Computed values

r2SCAN+rVV10 gives CuSnSbSe3 in P2_1/m an occupied Sb 5s band centre relative to the VBM of -8.81 eV, a number of 5p electrons per antimony atom in filled states of 2.5, a number of 4p electrons per selenium atom in filled states of 4.6 and an occupied Se 4p band centre relative to the VBM of -3.33 eV.